Computed values

Within r2SCAN+rVV10, the reaction O-H* + Ge2H6 → O-GeH3* + GeH4 (first ligand exchange; GeH3 = germyl) on hydroxylated α-Al$_{2}$O$_{3}$(0001) surface bearing 15.3 bridging OH per nm² (cell area 1.37 nm²) (remark: not checked against measurements) is found to have a pre-reaction adsorption energy (negative = energetically favorable) of -0.39 eV, an E$_{rxn}$ (non-interacting reactants to non-interacting products) of 0.20 eV, a net energy change from isolated reactants to isolated products at the most favorable site examined of -0.03 eV, a relative energy of the adsorbed product state before desorption (separated reactants = 0) of -0.11 eV and an energy change on desorption of the product molecule (adsorbed → gas) of 0.31 eV.
Within rev-vdW-DF2//r2SCAN+rVV10, the reaction O-H* + Ti(OtBu)4 → O-Ti(OtBu)3* + tBuOH (first ligand exchange) on hydroxylated anatase TiO$_{2}$(001) (4.7 terminal OH nm⁻²) (1.28 nm² supercell) (remark: not checked against measurements; crowded by its periodic images) is found to have a ΔE$_{ads}$ before reaction (negative if bound) of -1.17 eV.
The reaction Si-H* + AlMe3 → Si-Me* + AlHMe2 (ligand's swap with surface hydrogen) on H:Si(100)-2×1 with both atoms of every dimer singly terminated (cell area 1.18 nm²) was studied in HSE06-D3(BJ)//r2SCAN+rVV10 with a ωB97M-V cluster correction (remark: not checked against measurements), where its pre-reaction adsorption energy (negative = energetically favorable) equals -0.54 eV, its E$_{rxn}$ (non-interacting reactants to non-interacting products) equals 0.04 eV, its relative energy of the adsorbed product state before desorption (separated reactants = 0) equals -0.61 eV and its energy change on desorption of the product molecule (adsorbed → gas) equals 0.65 eV.
The etch step (*N)2SiCl2 + HCl(g) → (*N)SiCl3 + *NH (HCl breaking the Si-N back bond; once the site has reacted with 1 HCl; the site also has a dative bond to *NH2) on β-Si$_{3}$N$_{4}$(0001) slab covered with 6.0 Cl/nm² and 6.0 NH/nm² (cell area 1.50 nm²) was studied in HSE06-D3(BJ)//r2SCAN+rVV10 with a ωB97M-V cluster correction (remark: not checked against measurements), where its energy of adsorption before reaction (negative = favourable) equals -0.11 eV.
Within HSE06-D3(BJ)//r2SCAN+rVV10, the etch step I(g) → I (on the site's own Ge), with none of the surface's bonds parted (the first reaction of I• near the Ge-Ge back bond of (*Ge)3GeI) on Ge(111), with one H on each top Ge atom (1.25 nm² cell) (remark: not checked against measurements; without the halogen atom's spin-orbit coupling) is found to have an adsorption energy of the reactant in the initial state, negative when bound of -0.60 eV.
The reaction O-Cu(acac)* + H2 → O-CuH* + Hacac (co-reactant's ligand exchange; following O-H* + Cu(acac)2 → O-Cu(acac)* + Hacac; the grafted Cu is bonded to one O of the surface) on alpha-cristobalite SiO$_{2}$ (101) surface, single silanol coverage 4.9 /nm² (1.63 nm² supercell) was studied in rev-vdW-DF2//r2SCAN+rVV10 (remark: not checked against measurements), where its ΔE$_{ads}$ before reaction (negative if bound) equals 0.03 eV, its reaction energy with both reactants and products at infinite separation equals 1.43 eV, its energy change from separated reactants to products still adsorbed on the surface equals 0.47 eV and its energy needed to release the adsorbed product into the gas phase equals 0.96 eV.
Within HSE06-D3(BJ)//r2SCAN+rVV10, the etch step (*Si)2(*SiCl)GeCl + Cl(g) → (*Si)(*SiCl)GeCl2 + *Si• (Cl• breaking the Ge-Si back bond, from the Ge side) on Si0.5Ge0.5(100)-(2×1), with one Cl on each dimer atom (at a site where one Ge atom starts bonded to Cl at 2.16, Si at 2.40, Si at 2.41, Si at 2.46 Å, 1.22 nm² cell) (remark: not checked against measurements; one random arrangement of the alloy; without the halogen atom's spin-orbit coupling) is found to have an adsorption energy of the reactant in the initial state, negative when bound of -0.23 eV.
The reaction B(C2H5)3(g) + NH2* → NH(B(C2H5)2)* + C2H6(g) (exchange with a surface group; the two bonds swap partners) at a surface In atom on InN(0001) surface with spectator H adatoms away from the reaction site (three-quarters of the surface atoms H-terminated, an adjacent In among them, A = 1.30 nm² per cell) was studied in r2SCAN+rVV10 (remark: not checked against measurements; the surface rearranged as it relaxed), where its ΔE$_{ads}$ before reaction (negative if bound) equals -1.11 eV, its reaction energy with both reactants and products at infinite separation equals -0.74 eV, its energy change from separated reactants to products still adsorbed on the surface equals -1.26 eV and its energy needed to release the adsorbed product into the gas phase equals 0.52 eV.
The reaction AlMe2(OiPr) → AlMe(OiPr)* + Me* (dissociative adsorption) on non-crystalline InGaZnO$_{4}$ with an adsorbate-free surface (cell area 1.16 nm²) was studied in RPBE//r2SCAN+rVV10 (remark: not checked against measurements; one patch of a glass that a learned potential made), where its pre-reaction adsorption energy (negative = energetically favorable) equals -1.67 eV, its energy of reaction from isolated reactants to product equals -0.93 eV and its reaction energy referenced to the separated reactants, for the most favorable site found equals -2.51 eV.
The etch step (*C)3CH + NF2(g) → (*C)3C• + NHF2(g) (NF2• taking H) on H-saturated diamond(111) with every topmost C atom capped by one H (cell area 0.88 nm²) was studied in HSE06-D3(BJ)//r2SCAN+rVV10 with a ωB97M-V cluster correction (remark: not checked against measurements; a state is metallic, and so sensitive to the k-mesh; its electronic state is in doubt), where its energy of adsorption before reaction (negative = favourable) equals -0.10 eV.
Within rev-vdW-DF2//r2SCAN+rVV10, the reaction GaCl3(g) → GaCl2* + Cl* (dissociative adsorption; GaCl2 goes to the P atom and Cl to the In atom) at two bonded surface atoms (bare In and bare P) on unpassivated clean InP(110) surface (1.47 nm² supercell) (remark: not checked against measurements) is found to have a ΔE$_{ads}$ before reaction (negative if bound) of -2.25 eV and an energy of the product relative to the separated reactants of -1.71 eV.
The etch step HBr(g) → Br (on 1 Ga) + H (on 1 OH) (HBr splitting its H-Br bond, starting over Ga and O) on β-Ga$_{2}$O$_{3}$(010) covered by 5.8 terminal OH and 5.8 bridging OH groups per nm² (cell area 1.37 nm²) was studied in RPBE//r2SCAN+rVV10 (remark: not checked against measurements), where its energy of adsorption before reaction (negative = favourable) equals 0.23 eV.
The reaction NH2(g) + H* → NH3(g) (abstraction by a radical) at a surface C atom on 4H-SiC(000$\bar{1}$):H surface (cell area 0.98 nm²) was studied in HSE06-D3(BJ)//r2SCAN+rVV10 with a CCSD(T) cluster correction (remark: not checked against measurements), where its pre-reaction adsorption energy (negative = energetically favorable) equals -0.13 eV, its E$_{rxn}$ (non-interacting reactants to non-interacting products) equals -0.33 eV, its relative energy of the adsorbed product state before desorption (separated reactants = 0) equals -0.53 eV and its energy change on desorption of the product molecule (adsorbed → gas) equals 0.20 eV.
The etch step *GaCl + HCl(g) → *GaCl-Cl + H (on 1 As), where Cl is shared with Ga (HCl splitting its H-Cl bond; once the site has reacted with 1 HCl) on clean GaAs(110) surface (cell area 1.35 nm²) was studied in RPBE//r2SCAN+rVV10 (remark: not checked against measurements), where its energy of adsorption before reaction (negative = favourable) equals -0.16 eV and its E(product) − E(separated reactants) equals -0.01 eV.
Within r2SCAN+rVV10, the ligand transfer F* + Hacac → acac* + HF, which hands acac to a top Ca atom (originally bonded to 7 F) on CaF$_{2}$ (111) surface (1.52 nm² supercell) (remark: not checked against measurements) is found to have an adsorption energy of the reactant in the initial state, negative when bound of -0.90 eV, an energy of the separated products relative to the separated reactants of 0.54 eV, a reaction energy with products still adsorbed, relative to the separated reactants of -0.28 eV and an energy of the desorbed gaseous product relative to its adsorbed state of 0.82 eV.
Within ωB97M-V//r2SCAN+rVV10, the reaction O-H* + Mn(iPr-amd)2 → O-Mn(iPr-amd)* + HiPr-amd (first ligand exchange; iPr-amd = N,N'-diisopropylacetamidinato) on hydroxylated monoclinic HfO$_{2}$($\bar{1}$11) with 2.3 terminal and 2.3 bridging OH/nm² (1.31 nm² supercell) (remark: not checked against measurements) is found to have a ΔE$_{ads}$ before reaction (negative if bound) of -2.39 eV, a reaction energy with both reactants and products at infinite separation of -1.14 eV, a reaction energy for the lowest-energy site found, between separated reactants and separated products of -1.44 eV, an energy change from separated reactants to products still adsorbed on the surface of -2.21 eV and an energy needed to release the adsorbed product into the gas phase of 1.07 eV.
Within rev-vdW-DF2//r2SCAN+rVV10, the ligand transfer F* + SOCl2 → Cl* + SOFCl, which hands Cl to the added Zr atom (originally bonded to 6 F) on β-ZrF$_{4}$(100) with one added ZrF$_{4}$ unit (1.54 nm² supercell) (remark: not checked against measurements) is found to have an adsorption energy of the reactant in the initial state, negative when bound of -0.69 eV, an energy of the separated products relative to the separated reactants of 0.32 eV, a reaction energy with products still adsorbed, relative to the separated reactants of 0.01 eV and an energy of the desorbed gaseous product relative to its adsorbed state of 0.31 eV.
The reaction H2O → OH* + H* (dissociative adsorption) on clean MgO(100) (1.41 nm² supercell) was studied in RPBE//r2SCAN+rVV10 (remark: not checked against measurements), where its ΔE$_{ads}$ before reaction (negative if bound) equals -0.20 eV.